Simulation summary

thermal ALD of Ru on Ru(0001) from Ru(dmpd)2, then O2, then CH3OH, doses: 10 Pa for 2 s then 100 Pa for 10 s then 100 Pa for 10 s, with 5 s purges, dmpd: 2,4-dimethylpentadienyl / a mean-field microkinetic model on RPBE//rev-vdW-DF2 (worse than guessing on published processes) (remark: this model missed its lab check; the model has no sink for the precursor's carbon, so any that stays limits growth; etching; that may be false, as this functional puts deposition too far uphill; etching may be this functional's error) / net per-cycle Ru growth at 400 °C -1.1 atoms/nm²